| formula | space group | case | theory | remark | result |
|---|---|---|---|---|---|
| bare Ir(111) | - | Cl atom (bonded to Ti) of intact adsorbed TiCl4, coverage 0.98 per nm² | r2SCAN+rVV10 | - | Cl-Ti bond distance 2.21 Å; vertical distance above the highest heavy atom of the adsorbate-free surface 3.7 Å |
| the gas-phase dissociation NbBr → Nb + Br | - | - | PBE0-D3(BJ)//ωB97X-D3(BJ) | not checked against measurements; includes a large, rough spin-orbit shift | BDE at 0 K 3.86 eV |
| gaseous Ir(CO)3 | - | name: tricarbonyliridium | ωB97M-V//ωB97X-D3(BJ) | - | Ir 5d component of the MO emptied upon vertical ionization 31 %; C 2p component of the MO emptied upon vertical ionization 27 %; C 2s component of the MO emptied upon vertical ionization 13 %; O 2p component of the MO emptied upon vertical ionization 12 %; Ir 6s component of the MO emptied upon vertical ionization 9 %; fraction of the vertically ionized orbital outside the occupied free-atom shells 9 % |
| clean (110) facet of W | - | reaction APTES → C9H22NO3Si* + H* (by C-H scission; APTES = (3-aminopropyl)triethoxysilane), slab cell with a surface area of 1.13 nm² | r2SCAN+rVV10 | not checked against measurements | adsorbed-product state energy with respect to the isolated reactants (with annealing of the surface) -3.54 eV |
| perovskite-phase RbTaO3 | - | stress-free, space group Amm2, pseudocubic axes a ≤ b ≤ c | r2SCAN+rVV10 | not checked against measurements; functionals disagree on whether it's polar; one mode may be slightly unstable | average polar shift of Ta in the a direction 0.000 Å; mean polar off-centring of tantalum along the b axis 0.061 Å; mean polar displacement Δ_Ta along c 0.072 Å |
| amorphous Ta2O5 with 4.7 OH/nm² | - | reaction O-Hf(C5H5)(NMe2)2* + H2O → O-Hf(C5H5)(NMe2)(OH)* + HNMe2 (co-reactant's ligand exchange; following O-H* + HfCp(NMe2)3 → O-Hf(C5H5)(NMe2)2* + HNMe2; the grafted Hf is bonded to one O of the surface), lateral cell area of 1.27 nm² | RPBE//r2SCAN+rVV10 | not checked against measurements; one patch of a glass that a learned potential made; other bonds change too | reaction energy after desorption of the gaseous product, relative to the separated reactants 0.23 eV; energy of reaction from isolated reactants to adsorbed products, before any product desorbs -0.02 eV; desorption energy of the gas-phase product 0.26 eV |
| AlCu3 | Pmmn | chlorine-on-copper substitution (Cl_Cu), 4e Wyckoff site of Cu, a shorter than b | PBEsol + defect scattering theory | not checked against measurements | orientationally averaged specific residual resistivity (dilute limit) 15.5 μΩ cm per at.% |
| zinc-blende boron monoarsenide | - | iron-on-boron substitution (Fe_B) | r2SCAN meta-GGA | - | number of unpaired spins in charge state +1 0.0; number of unpaired spins in charge state 0 1; number of unpaired spins in charge state -1 2; Fe local moment for q = 0 (PAW sphere) 0.98 μ_B; Fe local moment for q = -1 (PAW sphere) 1.74 μ_B |
| InGaZnO4 with an amorphous structure | - | Zn atom (bonded to 4 O; 3.61 Å from the defect) at an O vacancy (charge +2; the missing O was bonded to 1 In and 2 Ga; nearest metals Ga at 1.9 Å, Ga at 2.2 Å, In at 2.3 Å, Zn at 2.8 Å and Zn at 2.9 Å) | LAK on r2SCAN geometries | such values missed their lab check; a learned potential made the glass | ⁶⁷Zn quadrupolar coupling constant C_Q 23.9 MHz |
| freestanding (101)-oriented ZrO2 thin film 8 cation layers thick, cut from the ferroelectric orthorhombic Pca2_1 phase | - | polar axis along c, 1 H2O adsorbed on each surface per 37 Å² cell | one-shot HSE06 on r2SCAN+rVV10 orbitals and geometries | not checked against measurements | energy of the uncleaved crystal above the bulk monoclinic phase (space group P21/c) 62.4 meV per cation |
| B2 nickel monoaluminide | - | manganese-on-aluminum substitution (Mn_Al) | DFT (PBEsol) | not checked against measurements | ΔEf at a hydrostatic volume change ΔV/V0 = -1.5% -3 meV; ΔEf at a hydrostatic volume change ΔV/V0 = +1.5% 2 meV; ΔEf at -2% biaxial strain in the (001) plane -20 meV; ΔEf at +2% biaxial strain in the (001) plane -9 meV; formation energy relative to the unstrained crystal at -1% strain under [100] uniaxial stress -1 meV; formation energy relative to the unstrained crystal at +1% strain under [100] uniaxial stress -1 meV |
| the gas-phase dissociative ionization e⁻ + TiClI → TiI + Cl⁺ + 2 e⁻ | - | - | CCSD(T)//ωB97X-D3(BJ) | not checked against measurements | 0 K thermochemical threshold energy 18.06 eV |